| formula | symmetry | method | magnetic moment [μB/atom] |
|---|---|---|---|
| potassamide (KNH2) | #11 | vdW-DF3-opt2 | 0.0 |
| ZrV(BO3)2 | #148 | r2SCAN | 0.0 |
| LiZn2BO4 | Pmn21 | r2SCAN | 0.0 |
| rock-salt ThC | Fm-3m | r2SCAN+rVV10 | 0.0 |
| IrPS | #198 | r2SCAN+rVV10 | 0.0 |
| ZnSeCl | #164 | r2SCAN+rVV10 | 0.0 |
| BaPd4Al2Si2 | P4/mmm | r2SCAN | 0.0 |
| Ag16Cd7PdGe8S32 | #1 | HSEsol | 0.0 |